First-principles data

crystal & symmetry & system & expt. & functional & result \\
\hline
RbAlS2 & Ama2 & (110) surface, 7.8 Å film & - & HSE06 & computed E$_{gap}$ 3.55 eV \\
zinc-blende GaN & F-43m & - & a = 4.5 Å (cubic) & PBEsol & lattice parameter along the a axis 4.498 Å \\